Calculated properties

With PBE, we obtain for intermetallic NiGa2 (Fm-3m) (wavelength: 800, thickness: 10) a C* of 15, a solar-weighted absorptance of a planar surface of 28 %, a visible light transmittance of a 10 nm thick film of 27 % and a hyperbolic bandwidth of 0.00 eV.
With r2SCAN, we obtain for intermetallic Hg2Cd (P6/mmm) (wavelength: 708, thickness: 10) a C* of 6, a solar-weighted absorptance of a planar surface of 27 %, a visible light transmittance of a 10 nm thick film of 15 % and a hyperbolic bandwidth of 0.00 eV.
With PBE, we obtain for intermetallic TiCrRe2 (Fm-3m) (wavelength: 633, thickness: 10) a C* of 3, a solar-weighted absorptance of a planar surface of 33 %, a daylight transmittance at a film thickness of 10 nm of 14 %, a hyperbolic bandwidth of 0.00 eV, a difference in reflectivity between polarization directions at a wavelength of 633 nm of 0 points and a spectrally averaged (400–700 nm) volume-normalised absorption of a small nanosphere in water of 9.6 μm² per μm³.
With PBEsol, we obtain for the palladium silicide Pd3Si (I4/mcm) (wavelength: 633, thickness: 10) a C* of 6, a solar-weighted absorptance of a planar surface of 39 %, a daylight transmittance at a film thickness of 10 nm of 19 %, a hyperbolic bandwidth of 0.00 eV, a difference in reflectivity between polarization directions at a wavelength of 633 nm of 1 points and a spectrally averaged (400–700 nm) volume-normalised absorption of a small nanosphere in water of 14.7 μm² per μm³.
With r2SCAN, we obtain for the indium thorium selenide InThSe (P4/nmm) (wavelength: 633, thickness: 10) a C* of 11, a solar-weighted absorptance of a planar surface of 49 %, a daylight transmittance at a film thickness of 10 nm of 39 %, a hyperbolic bandwidth of 0.21 eV and a difference in reflectivity between polarization directions at a wavelength of 633 nm of 8 points.
With r2SCAN, we obtain for the scandium hafnium titanium nitride Sc2Hf3Ti7N12 (P-3m1) a C* of 44, a lightness L* of 82, a red–green coordinate a* of 5, a CIELAB yellow-blue coordinate b* of 44, a smallest eigenvalue of the plasma frequency tensor of 3.91 eV and a solar-weighted absorptance of a planar surface of 28 %.
Calculations on intermetallic BaCuAg (P-6m2) (wavelength: 633, thickness: 10) with r2SCAN yield a C* of 8, a solar-weighted absorptance of a planar surface of 44 %, a daylight transmittance at a film thickness of 10 nm of 41 %, a hyperbolic bandwidth of 0.00 eV and a difference in reflectivity between polarization directions at a wavelength of 633 nm of 26 points.
With PBEsol, we obtain for the nickel palladium antimonide NiPdSb2 (P-3m1) (wavelength: 300, thickness: 10) a C* of 12, a solar-weighted absorptance of a planar surface of 33 %, a daylight transmittance at a film thickness of 10 nm of 30 %, a hyperbolic bandwidth of 0.00 eV and a difference in reflectivity between polarization directions at a wavelength of 300 nm of 0 points.
Calculations on NbS2Sb (P-6m2) (wavelength: 633, thickness: 10) with r2SCAN yield a C* of 6, a solar-weighted absorptance of a planar surface of 45 %, a daylight transmittance at a film thickness of 10 nm of 31 %, a hyperbolic bandwidth of 0.87 eV and a difference in reflectivity between polarization directions at a wavelength of 633 nm of 5 points.
With PBE, we obtain for intermetallic Zr3Tc2Zn (P-3m1) (wavelength: 633, thickness: 10) a C* of 1, a solar-weighted absorptance of a planar surface of 40 %, a daylight transmittance at a film thickness of 10 nm of 14 %, a hyperbolic bandwidth of 0.00 eV, a difference in reflectivity between polarization directions at a wavelength of 633 nm of 0 points and a spectrally averaged (400–700 nm) volume-normalised absorption of a small nanosphere in water of 8.6 μm² per μm³.
With r2SCAN+rVV10, we obtain for the magnesium rhodium hydride MgRhH2 (P4/mmm) (wavelength: 633, thickness: 10) a C* of 13, a solar-weighted absorptance of a planar surface of 39 %, a daylight transmittance at a film thickness of 10 nm of 48 %, a hyperbolic bandwidth of 0.00 eV and a difference in reflectivity between polarization directions at a wavelength of 633 nm of 23 points.
With PBEsol, we obtain for the barium palladium phosphide BaPd2P2 (P4/mmm) (wavelength: 633, thickness: 10) a C* of 5, a solar-weighted absorptance of a planar surface of 52 %, a visible light transmittance of a 10 nm thick film of 43 % and a hyperbolic bandwidth of 0.00 eV.